compound	space group	case	method	remark	result
NbN	#187	V_N–C complex, C coordinated by 6 Nb and 2 N, vacancy formation energy included, C referenced to diamond and removed N to elemental N	PBEsol on rescaled r2SCAN geometries	not checked against measurements	solution energy (without zero-point energy) 1.83 eV
additional beryllium atom in the amorphous Cu50Ta50 matrix	-	relaxed from the largest voids, site-averaged	DFT (r2SCAN)	not checked against measurements; a learned potential made the glass	solution energy (against bulk Be) -0.15 eV; solution energy at the easiest hop's saddle (against bulk Be) 0.57 eV
Co	#225	vacancy-trapped sulfur, FM order, CN(S–Co) = 12, incl. E_f(vacancy), S2(g) reference	r2SCAN on rescaled RPBE geometries	not checked against measurements; it has a very soft mode at the vacancy, so its vibrations are rough; this functional tends to overestimate metals' moments	solution energy (with zero-point energy from RPBE) 0.56 eV
V2AlC	#194	Ca at the vanadium position (Ca_V)	RPBE on r2SCAN geometries	not checked against measurements	solution energy (against bulk Ca and bulk V) 3.47 eV